tetragonal Zn₂VO(PO₄)₂ (I4cm, no. 108)
functional: r2SCAN+U shifted to the HSE06 gap
direct absorption onset at α = 1 μm⁻¹: 4.76 eV
calculated E_onset − E_g: 0.02 eV
direct absorption onset at α = 10 μm⁻¹: 6.78 eV
coefficient of direct absorption for 589 nm light: 0.00 per μm
ideal solar cell efficiency η (thickness L = 0.5 μm, direct absorption): 0.0 %

monoclinic CsFeSbCl₆ (C2, no. 5)
functional: r2SCAN+U+rVV10 shifted to the HSE06 gap
direct absorption onset at α = 1 μm⁻¹: 3.70 eV
calculated E_onset − E_g: 0.14 eV
direct absorption onset at α = 10 μm⁻¹: 4.42 eV
coefficient of direct absorption for 589 nm light: 0.00 per μm
ideal solar cell efficiency η (thickness L = 0.5 μm, direct absorption): 0.5 %

Sr4CuMn2O9 (P1)
functional: r2SCAN+U shifted to the HSE06 gap
direct absorption onset at α = 1 μm⁻¹: 3.84 eV
calculated E_onset − E_g: 0.38 eV
direct absorption onset at α = 10 μm⁻¹: 4.59 eV
coefficient of direct absorption for 589 nm light: 0.00 per μm
ideal solar cell efficiency η (thickness L = 0.5 μm, direct absorption): 0.3 %

triclinic C₁₆H₁₂Cl₂O₄ (P-1, no. 2)
functional: r2SCAN+rVV10 shifted to the HSE06 gap
direct absorption onset at α = 1 μm⁻¹: 4.46 eV
calculated E_onset − E_g: 0.07 eV
direct absorption onset at α = 10 μm⁻¹: 4.65 eV
coefficient of direct absorption for 589 nm light: 0.00 per μm
ideal solar cell efficiency η (thickness L = 0.5 μm, direct absorption): 0.0 %

LaCrGeO5 (Pbam)
functional: r2SCAN+U shifted to the HSE06 gap
direct absorption onset at α = 1 μm⁻¹: 4.83 eV
calculated E_onset − E_g: 0.58 eV
direct absorption onset at α = 10 μm⁻¹: 5.37 eV
coefficient of direct absorption for 589 nm light: 0.00 per μm
ideal solar cell efficiency η (thickness L = 0.5 μm, direct absorption): 0.0 %

H4B2O4 (P21/c)
functional: r2SCAN+rVV10 shifted to the HSE06 gap
direct absorption onset at α = 1 μm⁻¹: 6.57 eV
calculated E_onset − E_g: 0.25 eV
direct absorption onset at α = 10 μm⁻¹: 6.80 eV
coefficient of direct absorption for 589 nm light: 0.00 per μm
ideal solar cell efficiency η (thickness L = 0.5 μm, direct absorption): 0.0 %

C22H38O6 (P1)
functional: r2SCAN+rVV10 shifted to the HSE06 gap
direct absorption onset at α = 1 μm⁻¹: 5.97 eV
calculated E_onset − E_g: 0.70 eV
direct absorption onset at α = 10 μm⁻¹: 6.26 eV
coefficient of direct absorption for 589 nm light: 0.00 per μm
ideal solar cell efficiency η (thickness L = 0.5 μm, direct absorption): 0.0 %

orthorhombic Sr₂CaS₃ (Immm, no. 71)
functional: r2SCAN+rVV10 shifted to the HSE06 gap
direct absorption onset at α = 1 μm⁻¹: 3.98 eV
calculated E_onset − E_g: 0.57 eV
direct absorption onset at α = 10 μm⁻¹: 4.14 eV
coefficient of direct absorption for 589 nm light: 0.00 per μm
ideal solar cell efficiency η (thickness L = 0.5 μm, direct absorption): 0.0 %